At the r2SCAN with spin-orbit coupling, by independent particles and with the shift to HSE06's gap, where absorption reaches 1 per μm level, K2CuCdSiAs3 (Pm) (gap: HSE06, wavelength: 589, thickness: 500) (remark: 0.39 eV above the gap) shows a threshold energy hν for an absorption coefficient of 1 per μm including the spin-orbit interaction of 1.19 eV.
According to r2SCAN with spin-orbit coupling, by independent particles and with the shift to HSE06's gap, where absorption reaches 1 per μm, Cs₈Cd₉Te₁₅ (Cm) (gap: HSE06, wavelength: 589, thickness: 500) has a threshold energy hν for an absorption coefficient of 1 per μm including the spin-orbit interaction of 1.24 eV.
According to r2SCAN with spin-orbit coupling, by independent particles and with the shift to HSE06's gap, where absorption reaches 1 per μm, Zn10Si9As12P4Te4 (I-4) (gap: HSE06, wavelength: 800, thickness: 500) has a threshold energy hν for an absorption coefficient of 1 per μm including the spin-orbit interaction of 2.03 eV.